Computed values

Crystal; Symmetry; System; Method; Remark; Result
ordered Mg0.5Cd0.5GaAlO4; Imm2, No. 44; [100] axis strained uniaxially by -1%; CHGNet 0.3.0 (machine-learned potential); -; average volume per atom 11 Å^3/atom
gallium(III) nitride; -; starting from the wurtzite structure; LDA; doubtful: it includes the strain energy of another functional's geometry; energy relative to the P63mc phase -281.6 meV/atom
ordered Ge0.25Sn0.75O2; C2/m, No. 12; -; rigid-ion Morse (force field); -; average volume per atom 11 Å^3/atom
ordered Mg0.5Zn0.5O; P3m1, No. 156; -; GGA-PBE; -; average volume per atom 12 Å^3/atom